PET-OMat-S (machine-learned potential) run on SrPd₄Bi₂ in P4₂/mnm finished: formation energy = -0.44 eV/atom
MACE-MPA-0 (machine-learned potential) run on ordered NaTa₀.₅Nb₀.₅O₃ in R3 finished: formation energy = -2.70 eV/atom
r2SCAN run on MoRh₂Al in P4/mmm finished: formation energy = -0.65 eV/atom
HSE06 run on Ca₂Pd₆Ge₃ in P6̄2m (remark: doubtful: it includes the strain energy of another functional's geometry) finished: formation energy = -0.73 eV/atom
MACE-MPA-0 (machine-learned potential) run on CrAl in Imma finished: formation energy = -0.10 eV/atom
r2SCAN run on In₄PbGe₃Te₄ in Pm (remark: doubtful: it includes the strain energy of another functional's geometry) finished: formation energy = -0.26 eV/atom
HSE06 run on Ca₂LaTaO₆ in C2/m finished: formation energy = -3.17 eV/atom
PBEsol+D3(BJ)-ATM run on Sb₂S₂Te in R3m, two-dimensional (2D) nanosheet, 1L nanosheet finished: formation energy = -0.19 eV/atom
PET-MAD-S 1.6 (machine-learned potential) run on AgBiF4 in I41md finished: formation energy = -2.06 eV/atom
MACE-MPA-0 (machine-learned potential) run on Mo₃FeS₄ in P1̄ finished: formation energy = -0.52 eV/atom
PBEsol run on ordered Ta₀.₂₅Nb₀.₇₅Au₂ in Immm finished: formation energy = -0.18 eV/atom
r2SCAN run on Al₈N₂P₄SbAs in Fmm2 finished: formation energy = -0.62 eV/atom
r2SCAN run on Al₆As₅N in P31m finished: formation energy = -0.69 eV/atom
PBEsol run on IrNiO4 in I41md finished: formation energy = -0.85 eV/atom
LDA run on Co2Pt4AuCu in P4mm (remark: doubtful: it includes the strain energy of another functional's geometry) finished: formation energy = -0.03 eV/atom
rev-vdW-DF2 run on HfZr₂N₃ in P2₁/m (remark: doubtful: it includes the strain energy of another functional's geometry) finished: formation energy = -1.97 eV/atom
PET-MAD-S 1.6 (machine-learned potential) run on Sc₂Te in C2/m finished: formation energy = -0.88 eV/atom
OFR2 run on SrAl in P63/mmc (remark: doubtful: it includes the strain energy of another functional's geometry) finished: formation energy = -0.24 eV/atom
PBEsol run on YPd3Au4 in I4/mmm finished: formation energy = -0.43 eV/atom
vdW-DF-C09 run on BaLaNi2As2 in P-3m1 (remark: doubtful: it includes the strain energy of another functional's geometry) finished: formation energy = -0.94 eV/atom
MACE-MPA-0 (machine-learned potential) run on LaAuGa₂Al₄ in P4/mmm finished: formation energy = -0.51 eV/atom
PBEsol run on ordered BaZn₁.₅Hg₀.₅AlGe in C2 finished: formation energy = -0.38 eV/atom
OFR2 run on ordered Cd₀.₆Zn₀.₄Se₀.₂Te₀.₈ in R3m (remark: doubtful: it includes the strain energy of another functional's geometry) finished: formation energy = -0.50 eV/atom
PET-OMAD-S (machine-learned potential) run on Mg₂Ga in P6₃/mmc finished: formation energy = -0.05 eV/atom; vs measured: Mg2Ga (P-62c): formation enthalpy = -27.2 kJ/mol (derived from measured fusion and liquid mixing enthalpies, fusion and mixing calorimetry)